First-principles data

LDA predicts that monoclinic C2H6Zn (P2_1/c) (under 3 GPa) (remark: doubtful) has a hole effective mass (harmonic mean over directions) of 1.592 m_0.

rev-vdW-DF2 gives orthorhombic SnH3Cl (Cmc2_1) a hole effective mass (harmonic mean over directions) of 1.690 m_0.

vdW-DF-C09 gives α-quartz silicon(IV) oxide ([0001]–[11-20] shear strain: +3%) a hole effective mass (harmonic mean over directions) of 2.761 m_0.

LDA gives C6H7NO3 (P21/m) (at 1.5 GPa) (remark: doubtful) a hole effective mass (harmonic mean over directions) of 2.229 m_0.

PBEsol gives tetragonal Cs2HfClBr5 (I4mm) (remark: doubtful) a hole effective mass (harmonic mean over directions) of 1.198 m_0.

TASK predicts that monoclinic SiIBr2 (C2/m) (lattice fixed to that of GeIBr2) has a hole effective mass (harmonic mean over directions) of 1.929 m_0.

r2SCAN predicts that InAlWO6 (P-31c) (+2.4% biaxial strain in the (11-20) plane, other dimensions held) (remark: doubtful) has a hole effective mass (harmonic mean over directions) of 2.031 m_0.

PBEsol predicts that B-type scandium sesquioxide (C2/m) has a hole effective mass (harmonic mean over directions) of 1.234 m_0.

PBEsol gives tetragonal Rb2SeCl4Br2 (I4/mmm) (lattice fixed to that of Rb2SCl4Br2) a hole effective mass (harmonic mean over directions) of 1.348 m_0.

PBEsol gives α-cristobalite germanium(IV) oxide ([100]–[001] shear strain: +3.6%) a hole effective mass (harmonic mean over directions) of 2.711 m_0, an E_strain of 2.621 meV/atom and a τ_shear of 1.569 GPa.

r2SCAN predicts that hexagonal LiICl2 (P6_3/mmc) (under 2 GPa) has a hole effective mass (harmonic mean over directions) of 0.783 m_0 and a median energy of optical excitations of 6.493 eV.

r²SCAN+D3(BJ) gives triclinic C18H18Br2N2O2 (P-1) a hole effective mass (harmonic mean over directions) of 3.619 m_0.

rev-vdW-DF2 gives monoclinic ruthenium tetraoxide (C2/c) (biaxially strained by +1% in the (001) plane) (remark: doubtful) a hole effective mass (harmonic mean over directions) of 2.908 m_0.

AK13 gives trigonal InScAl2N4 (P3m1) a hole effective mass (harmonic mean over directions) of 0.737 m_0.

rev-vdW-DF2 gives alpha-nitrogen (N) (-3.6% [110] uniaxial strain) (remark: doubtful) a hole effective mass (harmonic mean over directions) of 6.594 m_0.

PBEsol predicts that Ca10N4SeS3 (P1) (remark: doubtful) has a hole effective mass (harmonic mean over directions) of 1.592 m_0.

PBEsol gives monoclinic K3TaSeTe3 (Cm) (Cm ordering, 44% unlike pairs) a hole effective mass (harmonic mean over directions) of 0.782 m_0 and an energy per atom referenced to the R3m atomic arrangement of 3.371 meV/atom.

HISS predicts that C7H5NS5 (P-1) (-1.5% uniaxial strain along [100]) (remark: doubtful) has a hole effective mass (harmonic mean over directions) of 1.647 m_0.

PBEsol predicts that triclinic Al5GaP5As (P1) has a hole effective mass (harmonic mean over directions) of 0.303 m_0.

r²SCAN+D3(BJ) gives C10H10F6BrN2P (C2/m) (remark: doubtful) a hole effective mass (harmonic mean over directions) of 2.470 m_0.

SCAN gives a 2D form of InGa2TeSe2 (uniaxial strain of +3% in the sheet plane, transverse to the shortest primitive vector) a hole effective mass (harmonic mean over directions) of 0.250 m_0.

r²SCAN+D3(BJ) predicts that tetragonal carbon ditelluride (P4_2/mnm) (remark: doubtful) has a hole effective mass (harmonic mean over directions) of 0.786 m_0.

SG4 gives rhombohedral PbSnMg2Se4 (R3m) (remark: doubtful: the gap is so narrow that the bands may be inverted) a hole effective mass (harmonic mean over directions) of 0.182 m_0.

LDA gives triclinic C4H6N4O3S2 (P-1) (under 2 GPa) (remark: doubtful) a hole effective mass (harmonic mean over directions) of 4.676 m_0.

LDA predicts that Pb4GeSe5 (I4) has a hole effective mass (harmonic mean over directions) of 0.355 m_0.

WC predicts that hexagonal K2NbVS4 (P-6m2) (remark: doubtful: the gap is so narrow that the bands may be inverted) has a hole effective mass (harmonic mean over directions) of 0.664 m_0.

r2SCAN predicts that monoclinic CsKLaBiTe4 (P2/m) has a hole effective mass (harmonic mean over directions) of 0.594 m_0.

r2SCAN predicts that hexagonal cadmium monosulfide (P6_3mc) has a hole effective mass (harmonic mean over directions) of 0.351 m_0. Measurements on CdS (wurtzite, P63mc) find a hole mass of 0.8 m_e.

r2SCAN gives tetragonal zirconium orthogermanate (P4/nbm) (remark: doubtful) a hole effective mass (harmonic mean over directions) of 2.147 m_0.

WC predicts that rhombohedral TiSn3S7Se (R3m) (-2% [0001] uniaxial strain) has a hole effective mass (harmonic mean over directions) of 0.836 m_0.

vdW-DF2 gives monoclinic Ba2Sr4N3H3 (C2/m) (+1.5% (010) biaxial strain, out-of-plane dimension fixed) (remark: doubtful) a hole effective mass (harmonic mean over directions) of 3.242 m_0.

PBEsol+U+SOC predicts that trigonal NaCrSe2 (P-3m1) has a hole effective mass (harmonic mean over directions) of 0.440 m_0, a highest spin moment of any atom of 3.365 Bohr magnetons and a max. abs. orbital moment on a single atom of 0.003 Bohr magnetons. When NaCrSe2 (R-3m) is measured, the ordered moment is 2.3 μB (for Cr, neutron diffraction).